{"formula": "bare Ru(0001) against bare a-HfO2", "case": "initial uptake of tricarbonyl(2,3-dimethylbutadiene)ruthenium with no inhibitor, 10 Pa precursor partial pressure", "xc": "transition-state theory on optB88-vdW//r²SCAN+rVV10 (no better than guessing on published processes)", "remark": "r2SCAN+rVV10 missed its lab check on sticking probabilities; first steps on ideal surfaces, not a film's selectivity; one patch of a glass that a learned potential made; the limits are for a further step that takes 1 s or no time; this approach missed its lab check on selectivity; uptake on Ru(0001) may be too high", "lower limit of log10 of the uptake rate on Ru(0001) divided by that on uncovered HfO2 at 150 °C": 0.1, "lower limit of log10 of the uptake rate on Ru(0001) divided by that on uncovered HfO2 at 250 °C": 1.0, "lower limit of log10 of the uptake rate on Ru(0001) divided by that on uncovered HfO2 at 350 °C": 1.9, "upper limit of log10[r(Ru(0001))/r(bare HfO2)] at 150 °C": 5.5, "upper limit of log10[r(Ru(0001))/r(bare HfO2)] at 250 °C": 7.1, "upper limit of log10[r(Ru(0001))/r(bare HfO2)] at 350 °C": 7.0}